Computed values

| formula | symmetry | case | theory | result |
|---|---|---|---|---|
| trigonal GaAlN2 | P3m1 | density: 18, kelvin: 300, masses: electron 0.25 hole 2.75 | the equilibrium of donors and electrons | depth of EF below the CBM at 300 K 0.05 eV |
| tetragonal GaAl3N4 | I-42m | density: 18, kelvin: 300, masses: electron 0.8 hole 5.01 | the equilibrium of donors and electrons | depth of EF below the CBM at 300 K 0.17 eV; percentage of dopant charge neutralized by native defects 0.0 % |